First-principles data

Crystal, System, Functional, Remark, Initial-state ΔBE(Zn 1s) vs. the Zn mean in the defect-free film [eV], Initial-state Zn 1s core-level binding energy shift relative to the same atom in the defect-free structure [eV]
a-InGaZnO4 cooled at a rate of 270 × 10¹² K/s, "Zn atom (bonded to 4 O; 3.85 Å from the defect) at an O vacancy (charge +2; the missing O was bonded to 1 In and 2 Zn; nearest metals Zn at 2.6 Å, Zn at 2.7 Å, In at 3.1 Å, Zn at 3.5 Å and Ga at 3.6 Å)", r²SCAN, "not checked against measurements; a learned potential made the glass; includes a lasting rearrangement of the glass; without the cell's charged background, about 0.2 eV higher per unit of positive charge; with the core hole its sign may differ", -0.22, 0.00